{"formula": "Ag3Zn5", "sg": "Cmmm", "case": "(110) facet, a half layer of AgZn termination above Ag", "xc": "r²SCAN", "workfunction [eV]": 4.5}